First-principles data

[HSE06 + spin-orbit coupling] thortveitite (Sc₂Si₂O₇) in C2/m, electron transport: Seebeck coefficient at 600 K (doping 1e+18 per cm³) = -666 μV/K, Seebeck coefficient at 600 K (doping 1e+19 per cm³) = -468 μV/K, Seebeck coefficient at 600 K (doping 1e+20 per cm³) = -274 μV/K, Seebeck coefficient at 600 K (doping 1e+21 per cm³) = -107 μV/K
[HSE06 + spin-orbit coupling] orthorhombic Sr₂Bi₂O₅ in Pnma, electron transport: Seebeck coefficient at 600 K (doping 1e+18 per cm³) = -674 μV/K, Seebeck coefficient at 600 K (doping 1e+19 per cm³) = -476 μV/K, Seebeck coefficient at 600 K (doping 1e+20 per cm³) = -280 μV/K, Seebeck coefficient at 600 K (doping 1e+21 per cm³) = -99 μV/K